Sc(MeCp)3 adsorbed on Al/Sc-terminated Al3Sc(111) precovered with 3.4 C2H5 per nm², 2.03 nm² of surface per periodic cell by optB88-vdW//rev-vdW-DF2 (remark: the same calculation in rev-vdW-DF2 missed its lab check on clean surfaces; the surface itself rearranges; the layer rearranges into a higher form than its reference, and a lower one may exist) -> adsorption energy (negative if bound) -1.06 eV, change in adsorption energy from the clean surface (positive if weaker) 0.64 eV
chd adsorbed on Mo(110) precovered with 10.7 O per nm², 1.12 nm² cell, chd: 1,3-cyclohexadiene by rev-vdW-DF2 (remark: this method missed its lab check on clean surfaces; the layer rearranges into a higher form than its reference, and a lower one may exist; the layer has a lower arrangement that the search missed) -> adsorption energy (negative if bound) -2.10 eV, change in adsorption energy from the clean surface (positive if weaker) 0.57 eV